Calculated properties

Calculations on the MeCpPtMe3 + O2 thermal ALD process for Pt on Pt(111) (doses: 10 Pa for 2 s then 100 Pa for 10 s, with 5 s purges) with a mean-field microkinetic model on RPBE//rev-vdW-DF2 (worse than guessing on published processes) (remark: this model missed its lab check; the model has no sink for the precursor's carbon, so any that stays limits growth; etching; that may be false, as this functional puts deposition too far uphill; etching may be this functional's error) yield a net GPC (Pt, 300 °C) of -0.22 atoms/nm² and a net GPC (Pt, 400 °C) of -3.1 atoms/nm².